Calculated properties

compound	symmetry	theory	bulk modulus divided by modulus of rigidity	compressional wave velocity [km s⁻¹]	transverse acoustic velocity [km s⁻¹]	Debye sound velocity vD [km s⁻¹]	Debye temperature [K]	minimum lattice contribution to the thermal conductivity [W m-1 K-1]
In2HfF6	P-3m1	DFT-r2SCAN	1.36	2.28	1.39	1.54	166	0.37
Ba2UO2(PO4)2	P-1	DFT-r2SCAN	2.29	3.81	2.01	2.24	266	0.69